DFT results

trigonal CaSc2Te3 in P-3m1, #164
functional: r2SCAN+rVV10
net spin moment: 0.00 μB/atom

AcPd2Sn2 in Fddd
functional: DFT-r2SCAN
net spin moment: 0.00 μB/atom

orthorhombic Ta2Au in Fmmm, #69
functional: DFT-r2SCAN
net spin moment: 0.00 μB/atom

monoclinic Bi3AsS3 in P2_1/m, #11
functional: r2SCAN+rVV10
net spin moment: 0.00 μB/atom

monoclinic Sr2CaTeO6 in P2_1/c, #14
functional: DFT-PBEsol
net spin moment: 0.00 μB/atom

orthorhombic ScInN2 in Pmc2_1, #26
functional: DFT-HSE06
net spin moment: 0.00 μB/atom

BaZr2O5 in Cmcm
functional: DFT-r2SCAN
net spin moment: 0.00 μB/atom

tetragonal Y4Si2O7S3 in I4_1/amd, #141
functional: DFT-r2SCAN
net spin moment: 0.00 μB/atom